Computed values

Formula  Case  Method  Remark  Internuclear distance r between the attacked magnesium and the leaving oxygen [angstrom]  Interatomic distance from the attacked Mg center to the F of the reacting molecule [angstrom]  d(F_molecule–H_transferred) [angstrom]  Internuclear distance r from the migrating H to the leaving-group O [angstrom]
amorphous MgSiO<sub>3</sub> network  reaction Mg-O + HF → Mg-F + H-O of one molecule with one Mg-O bond, at one 2.02 Å bond picked for a low product, with the attacked Mg bonded to 5 O, and the leaving O to 1 Si and 2 Mg at angles of 91° and 137° to the bond, in the product  r2SCAN+rVV10  a learned potential made the glass; other bonds change too  3.50  1.89  5.28  0.99